Simulation summary

Task: estimate the r2SCAN result for tetragonal tantalum trialuminide (TaAl3) [I4/mmm] (D0_22, uniaxial-stress compression along [100], lateral stresses relaxed to zero).
Answer: distance between the Ta-Al neighbours that the load stretches most (at 0% compressive strain) 2.861 Å, distance between the Ta-Al neighbours that the load stretches most (at 0.8% compressive strain) 2.867 Å, distance between the Ta-Al neighbours that the load stretches most (at 2% compressive strain) 2.876 Å, distance between the Ta-Al neighbours that the load stretches most (at 4% compressive strain) 2.893 Å, distance between the Ta-Al neighbours that the load stretches most (at 6% compressive strain) 2.913 Å and distance between the Ta-Al neighbours that the load stretches most (at 8% compressive strain) 2.937 Å